[r2SCAN meta-GGA] IGZO (InGaZnO₄) in P2/m, Hg_Ga, Ga and Zn ordered in rows, charge -1, atom: Zn with 5 O at 1.99 to 2.12 Å, 3.2 Å from the defect: Bader charge of Zn (ground state) = 1.34 e, change in the Bader charge of Zn (from the perfect crystal) = 0.01 e
[r2SCAN meta-GGA] amorphous mixed oxide of indium, gallium and zinc in the atomic proportions 2:1:3, O atom (bonded to 2 In and 2 Zn at 1.90 to 2.25 Å), quenched sample no. 1, free of defects (remark: such values missed their lab check; a learned potential made the glass): quadrupole coupling C_Q of ¹⁷O = 1.32 MHz, field-gradient asymmetry η = 0.71
[PBEsol ΔSCF on r2SCAN+rVV10 geometries] bare C54-TiSi2(001), C atom (bonded to H, 2 C and Mg, and to Ti of the surface) of intact adsorbed MgCp2, coverage 0.64 per nm² (remark: its lab check passed, but had no case like this; the thin slab distorts; the surface is metastable, as it has a lower form; partly dissociated, with a bond stretched by over 18%): core-level C 1s binding energy (from the Fermi level, calibrated to one measured line) = 284.51 eV
[transition-state theory on r2SCAN+rVV10] bare Ru(0001), reaction Hf(NMe2)4 → C8H23HfN4* + H* (by C-H scission; Hf(NMe2)4 = tetrakis(dimethylamido)hafnium) at a full inhibitor layer of 1-hexyne (bound by BuCCH → C6H9* + ½ H2; 6.3 per nm²), 1.57 nm² cell, gas at 10 Pa (remark: not checked against measurements; a surface atom is drawn up, over an unknown barrier; from a constrained structure, not a true saddle; the final products' energy is unknown; with estimated vibrations): log10 of the net rate per site in s⁻¹, ignoring competing reactions (150 °C) = -75.1, log10 of the net rate per site in s⁻¹, ignoring competing reactions (250 °C) = -62.0, log10 of the net rate per site in s⁻¹, ignoring competing reactions (350 °C) = -53.1
[LAK on r2SCAN geometries] amorphous mixed oxide of indium, gallium and zinc in the atomic proportions 5:1:6, O atom (bonded to 3 In; to 4 In without the defect; 2.79 Å from the defect) at interstitial H (charge +1; as a hydroxyl; nearest metals Zn at 2.6 Å, In at 2.7 Å, In at 2.7 Å, In at 2.9 Å and Zn at 2.9 Å) (remark: such values missed their lab check; a learned potential made the glass): quadrupole coupling C_Q of ¹⁷O = 4.41 MHz
[HSE06 hybrid DFT] hexagonal lanthana, Va_O, O site, CN = 4 (La), d_avg = 2.39 Å, M = 1 μB (q = -1), 2 μB (q = -2), metastable at q = -1 (remark: one charge is never the lowest (negative U); the spin is unsure; such barriers missed their lab check, and real ones can be far lower): classical capture barrier from the configuration-coordinate curves (electron capture at charge -1) = 0.04 eV, Marcus capture barrier (electron capture at charge -1) = 0.03 eV
[r2SCAN ΔSCF on r2SCAN+rVV10 geometries] bare NiSi(010), in the setting Pnma, whose b is the shortest axis, Xe atom (bonded to Ni of the surface) of reacted XeF2 (split into Xe (on Ni) and 2 × F (on Si)), coverage 0.89 per nm² (remark: not checked against measurements; the thin slab distorts; the surface is metastable, as it has a lower form; other products may be lower): core-level Xe 3d5/2 binding-energy shift (relative to Xe bonded to 2 F in gaseous XeF2, after adding the adsorbate-free surface's work function) = -4.70 eV, initial-state part of the Xe 3d5/2 shift (relative to Xe bonded to 2 F in gaseous XeF2, after adding the adsorbate-free surface's work function) = -2.55 eV, final-state (screening) part of the Xe 3d5/2 shift (relative to Xe bonded to 2 F in gaseous XeF2, after adding the adsorbate-free surface's work function) = -2.15 eV
[LAK on r2SCAN geometries] a-Ga₂O₃, Ga atom (bonded to 4 O; 3.58 Å from the defect) at an O vacancy holding one H (charge +1; as H on metal; the missing O was bonded to 4 Ga; nearest metals Ga at 1.8 Å, Ga at 2.1 Å, Ga at 2.2 Å, Ga at 2.3 Å and Ga at 3.4 Å) (remark: such values missed their lab check; a learned potential made the glass): quadrupole coupling C_Q of ⁷¹Ga = -19.5 MHz
[RPBE//rev-vdW-DF2] reaction IrCp(CO)* → Ir(Cp)* + CO* on Ir(111) (remark: this method puts whole depositions too far uphill): reaction energy (each species adsorbed separately) = -0.55 eV
[RPBE//rev-vdW-DF2] EtCpH* → EtCp* + H* on the Co(0001) surface, EtCpH: 1-ethylcyclopentadiene (remark: the reactant is unbound in this method, so this means little): activation barrier from the adsorbed reactant = 0.27 eV
[HSE06 (partly with r2SCAN force constants) + T-matrix and Boltzmann transport] magnesium oxide (MgO), Y_Mg, charge state +1, free-carrier scattering neglected, defect concentration 1 × 10²⁰ cm⁻³ (remark: the same calculation in r2SCAN missed its lab check on dopants that give free carriers; the defect's scattering is probably a little low): reduction of the lattice thermal conductivity at 300 K = 26 %, added thermal resistivity at 300 K = 6.6 m K/kW
[harmonic transition-state theory on optB88-vdW//rev-vdW-DF2] conversion of surface-bound SiI₂N(C(CH₃)(NCH(CH₃)₂))(CH(CH₃)₂) to surface-bound SiIN(C(CH₃)(NCH(CH₃)₂))(CH(CH₃)₂) plus one iodine adatom on the cobalt/silicon-terminated (100) face of CoSi (remark: the same calculation in rev-vdW-DF2 missed its lab check on barriers; close to its periodic image, so may depend on the cell's size; no saddle, as the path falls straight to the products): log10 of the forward rate constant in s⁻¹ (200 °C) = 11.8, log10 of the forward rate constant in s⁻¹ (300 °C) = 12.0, log10 of the forward rate constant in s⁻¹ (400 °C) = 12.2, log10 of the backward rate constant in s⁻¹ (300 °C, per site at unit coverages) = 7.0